Crystal	Space group	Method	Average Drude plasma frequency [eV]
BaInGe5	Cmc21, #36	r²SCAN+rVV10, from the Fermi surface	3.20
SrSn	Cmcm	r²SCAN, from the Fermi surface	2.53
Ta2CSb2	P-3m1, #164	r²SCAN+rVV10, from the Fermi surface	5.33
V2Ru	P-3m1, #164	r²SCAN, from the Fermi surface	3.95